Calculated properties

[PET-OMat-S (machine-learned potential)] HfPd5Sc4 in P4/mmm: elastic tensor component C44 = 43.73 GPa, ν_VRH = 0.363, longitudinal sound speed in the polycrystalline material = 4.397 km/s, transverse wave speed c_T in a polycrystalline solid = 2.040 km/s, θ_D^el = 259.3 K
[PET-OMat-S (machine-learned potential)] Mg3HfPd4 in P4/mmm: elastic tensor component C44 = 50.46 GPa, ν_VRH = 0.397